DFT results

The reaction Ca-O + H2 → Ca-H + H-O of one molecule with one Ca-O bond in amorphous CaMgSi2O6 (at one 2.45 Å bond picked for a low product, with the attacked Ca bonded to 5 O, and the leaving O to 1 Si, 1 Mg and 1 Ca at angles of 98° and 137° to the bond, in the product) was studied in r²SCAN+rVV10 (remark: a learned potential made the glass; other bonds change too), where its internuclear distance r between the attacked calcium and the leaving oxygen equals 3.27 Å, its separation between the Ca under attack and the incoming molecule's attacking H equals 2.22 Å, its d(H_attacking–H_transferred) equals 2.89 Å and its distance between the leaving-group oxygen and the transferring hydrogen equals 0.98 Å.